| Compound | System | Theory | Remark | r_rms (added-electron orbital, anion at its optimized geometry) [angstrom] |
|---|---|---|---|---|
| gaseous W(CO)4 | name: tetracarbonyltungsten | ωB97M-V//ωB97X-D3(BJ) | - | 2.2 |
| gaseous In(CF3)2 | name: bis(trifluoromethyl)indium | ωB97M-V//ωB97X-D3(BJ) | - | 2.1 |
| gaseous ZnMe(SiH3) | name: methyl(silyl)zinc | ωB97M-V//ωB97X-D3(BJ) | the ion is at best metastable | 2.7 |
| gaseous AlMe2(OSiMe3) | name: dimethyl(trimethylsiloxo)aluminium | ωB97M-V//ωB97X-D3(BJ) | the ion is at best metastable | 2.5 |
| gaseous Mo(CO)3(CNMe) | name: tricarbonyl(methyl isocyanide)molybdenum | ωB97M-V//ωB97X-D3(BJ) | - | 2.4 |
| gaseous Sn(NCO)4 | name: tetrakis(isocyanato)tin | ωB97M-V//ωB97X-D3(BJ) | - | 2.2 |
| gaseous GaMe2I | name: iododimethylgallium | ωB97M-V//ωB97X-D3(BJ) | - | 2.2 |